Ba4HfZrPb2O12 in I4/mmm was studied in MACE-MPA-0 (machine-learned potential), where its formation energy from the elements equals -2.64 eV per atom.
rock-salt scandium monoselenide in Fm-3m was studied in PBE (remark: doubtful: it includes the strain energy of another functional's geometry), where its formation energy from the elements equals -1.59 eV per atom.
As measured, GeTe (R3m) has a formation enthalpy of -32.64 kJ/mol (298 K). cubic GeTe in Fm-3m was studied in PBE (remark: doubtful: it includes the strain energy of another functional's geometry), where its formation energy from the elements equals -0.06 eV per atom.
Mg6GaAl3O12 in Cm was studied in LDA (remark: doubtful: it includes the strain energy of another functional's geometry), where its formation energy from the elements equals -2.99 eV per atom.
NbMo2WSe8 in Pmm2 was studied in PET-OMAD-S (machine-learned potential) (remark: doubtful: it includes the strain energy of another functional's geometry), where its formation energy from the elements equals -0.73 eV per atom.
Within PBE+D4, AgCuAl2O4 in P-6m2 (remark: doubtful: it includes the strain energy of another functional's geometry) is found to have a formation energy from the elements of -2.10 eV per atom.
CsRbPdCl6 in F-43m was studied in r2SCAN, where its formation energy from the elements equals -1.43 eV per atom.
When ZnSnP2 (I-42d) is measured, the formation enthalpy is -86.6 kJ/mol, or -0.224 eV/atom. chalcopyrite ZnSnP2 in I-42d was studied in r2SCAN, where its formation energy from the elements equals -0.27 eV per atom.
Within SevenNet-0 (machine-learned potential), Cs4H4SeS3O16 in P1 is found to have a formation energy from the elements of -1.50 eV per atom.
Cu2OSe in P-4m2 was studied in MACE-MPA-0 (machine-learned potential), where its formation energy from the elements equals -0.34 eV per atom.
HfCoNiSi2 in I-4m2 was studied in PBE, where its formation energy from the elements equals -0.73 eV per atom.
Cd2Zn2Se3Te in Cm was studied in PBE+D3 (remark: doubtful: it includes the strain energy of another functional's geometry), where its formation energy from the elements equals -0.56 eV per atom.
Within rev-vdW-DF2, a two-dimensional structure of Hf3ZrSe8 in C2/m (1-layer slab) is found to have a formation energy from the elements of -1.29 eV per atom.
CdHgZn2Se2S2 in Pm was studied in MACE-MPA-0+D3(BJ) (machine-learned potential), where its formation energy from the elements equals -0.56 eV per atom.
ThPd in Pnma was studied in PET-MAD-S 1.6 (machine-learned potential), where its formation energy from the elements equals -0.85 eV per atom.
Ba2TiSnO6 in Fm-3m was studied in r2SCAN, where its formation energy from the elements equals -2.94 eV per atom.
Within PBEsol+D3(BJ), SnSb2Se2Te2 in R3m (remark: doubtful: it includes the strain energy of another functional's geometry) is found to have a formation energy from the elements of -0.26 eV per atom.
Within PBEsol, SrPb2BaHF7 in Amm2 is found to have a formation energy from the elements of -2.72 eV per atom.
InGa2As3 in Imm2 was studied in PBE+D3(BJ) (remark: doubtful: it includes the strain energy of another functional's geometry), where its formation energy from the elements equals -0.24 eV per atom.
Within PBE+D3(BJ), InGaSe2 in R3m is found to have a formation energy from the elements of -0.51 eV per atom.
Co4Al3Ga in Im-3m was studied in LDA, where its formation energy from the elements equals -0.62 eV per atom.
TiVSi4 in P2/c was studied in LDA (remark: doubtful: it includes the strain energy of another functional's geometry), where its formation energy from the elements equals -0.58 eV per atom.
Within PBEsol+D3(BJ), GeSSe in P3m1 (remark: doubtful: it includes the strain energy of another functional's geometry) is found to have a formation energy from the elements of -0.27 eV per atom.
Within PET-OMat-S+D3(BJ) (machine-learned potential), In2Ga2SSe3 in P3m1 is found to have a formation energy from the elements of -0.52 eV per atom.
Hf3CN2 in Immm was studied in MACE-MPA-0 (machine-learned potential), where its formation energy from the elements equals -1.62 eV per atom.
Within PBEsol, ZrMo3Te8 in Pm (remark: doubtful: it includes the strain energy of another functional's geometry) is found to have a formation energy from the elements of -0.33 eV per atom.
Within PBE, GeSiCSn in R3m (remark: doubtful: it includes the strain energy of another functional's geometry) is found to have a formation energy from the elements of 0.41 eV per atom.
Within PET-OMat-S+D3(BJ) (machine-learned potential), AgCuI2 in P2_1/m is found to have a formation energy from the elements of -0.33 eV per atom.
CsKGe2I6 in R3m was studied in rSCAN (remark: doubtful: it includes the strain energy of another functional's geometry), where its formation energy from the elements equals -1.01 eV per atom.
PdAu in R-3m was studied in PBEsol (remark: doubtful: it includes the strain energy of another functional's geometry), where its formation energy from the elements equals -0.03 eV per atom.
PtNiSi2 in P4mm was studied in r²SCAN+rVV10 (remark: doubtful: it includes the strain energy of another functional's geometry), where its formation energy from the elements equals -0.48 eV per atom.
Within SevenNet-0 (machine-learned potential), Y3Al2InN6 in P3m1 is found to have a formation energy from the elements of -1.06 eV per atom.